Crystal & System & Theory & Remark & Result \\
\hline
the reaction HCOOH* → CHOH* + O* on Ru(0001) precovered with 1.9 chd per nm² & 1.59 nm² cell, chd: 1,3-cyclohexadiene & optB88-vdW//rev-vdW-DF2 & the same calculation in rev-vdW-DF2 missed its lab check on clean surfaces' barriers; an adsorbed state may be short-lived & reverse E$_a$ relative to isolated adsorbed products 1.31 eV \\
the reaction SiH3Cl* → SiH3* + Cl* on Co/Si-terminated CoSi(100) precovered with 0.6 iPr-dad per nm² & 1.56 nm² cell, iPr-dad: 1,4-diisopropyl-1,4-diazabutadiene & RPBE//rev-vdW-DF2 & - & reverse E$_a$ relative to isolated adsorbed products 0.59 eV; transition-state energy relative to the gas-phase reactant -0.27 eV \\
O$_2$_ads → 2 O_ads on Ir(111) (preadsorbed Cp, 1.9 nm⁻²) & slab cell with a surface area of 1.61 nm² & r2SCAN+rVV10//rev-vdW-DF2 & the same calculation in rev-vdW-DF2 missed its lab check on clean surfaces' barriers; the layer has a lower arrangement that the search missed & reverse E$_a$ relative to isolated adsorbed products 2.65 eV \\
the reaction H2* → 2 H* on Rh(211) precovered with 2.2 (EtCp) per nm² & 1.78 nm² cell & RPBE//rev-vdW-DF2 & the layer rearranges into a higher form than its reference, and a lower one may exist; the search may have missed a lower arrangement of the layer & reverse E$_a$ relative to isolated adsorbed products 0.93 eV; transition-state energy relative to the gas-phase reactant 0.31 eV \\
SiH$_3$CH$_3$* → SiH$_2$CH$_3$* + H* step on CsCl-type RuSi(110) with Ru/Si termination and a CO precoverage of 6.2 nm⁻² & slab cell with a surface area of 0.97 nm² & RPBE//rev-vdW-DF2 & - & reverse E$_a$ relative to isolated adsorbed products 0.90 eV; transition-state energy relative to the gas-phase reactant 0.76 eV; change in apparent activation energy relative to the clean surface, both measured from the gas phase 1.24 eV \\
elementary reaction Si$_2$H$_6$* → SiH$_3$SiH$_2$* + H* on the Si-terminated (111) surface of C54-phase TiSi$_2$ at a preadsorbed I coverage of 5.9 nm⁻² & slab cell with a surface area of 1.36 nm² & optB88-vdW//rev-vdW-DF2 & the same calculation in rev-vdW-DF2 missed its lab check on clean surfaces' barriers; the surface itself rearranges; the layer rearranges into a higher form than its reference, and a lower one may exist; the layer has a lower arrangement that the search missed & reverse E$_a$ relative to isolated adsorbed products 0.81 eV \\
decomposition of Si$_3$H$_8$* to SiH$_3$SiH$_2$SiH$_2$* + H* over silicon-terminated Mo$_3$Si(110) with preadsorbed bromine (7.4 atoms/nm²) & slab cell with a surface area of 1.35 nm² & rev-vdW-DF2 & this method missed its lab check on clean surfaces' barriers; the layer rearranges into a higher form than its reference, and a lower one may exist; only an estimate, as no saddle converged & reverse E$_a$ relative to isolated adsorbed products 0.82 eV; transition-state energy relative to the gas-phase reactant 0.66 eV \\
reaction SiH3Cl* → SiH2Cl* + H* on Si-terminated MnP-type RhSi(011) (axes b < a < c) precovered with 4.4 PF3 per nm² & slab cell with a surface area of 1.58 nm² & rev-vdW-DF2 & this method missed its lab check on clean surfaces' barriers & reverse E$_a$ relative to isolated adsorbed products 0.66 eV \\